Simulation summary

compound & symmetry & theory & remark & magnetic moment per atom [μ_B/atom] & lab value \\
\hline
Fe2N & P-3m1, no. 164 & DFT-r2SCAN & - & 0.00 & Fe2N (ζ, Pbcn): saturation moment per atom = 0.033 μB \\
Sb4Te2Se & P-3m1, no. 164 & r2SCAN+rVV10 & - & 0.00 & - \\
Mg3B2O2 & P-3m1, no. 164 & rev-vdW-DF2 & - & 0.00 & - \\
Al4NiZnO8 & F-43m, no. 216 & r2SCAN+U & - & 0.00 & - \\
MgWO4 & P-1 & r2SCANh & - & 0.00 & - \\
SmBi & Fm-3m & DFT-r2SCAN & 4f moments left out & 0.00 & - \\
Al2Ga4O9 & P-3c1, no. 165 & DFT-HSE06 & - & 0.00 & - \\
Sc(OCN)(OH)2 & Cc & DFT-HSE06 & - & 0.00 & - \\
Ag6O8(SO4) & F-43m & DFT-r2SCAN & - & 0.00 & - \\
BiOF & Pnma, no. 62 & r2SCAN+D4 & - & 0.00 & - \\
InY3N4 & I4/mmm, no. 139 & DFT-r2SCAN & - & 0.00 & - \\
SnPd3Mg6 & P-3m1, no. 164 & DFT-r2SCAN & - & 0.00 & - \\